Computed values

reconstructed bare m-HfO2 (001), with O swapped for 2 Br at 2.8 nm⁻², recoil ejection of HfBr2 from the surface, whole-group outward normal kick of HfBr2 (shared ligands counted), surface bonds 3 Hf-O + 2 Br-Hf, Hf depth 2.47 Å below the highest atom, 1.06 nm² cell at 0 K; DFT (r2SCAN); avg. Bader charge (bonded O neighbors, pre-kick) -1.26 e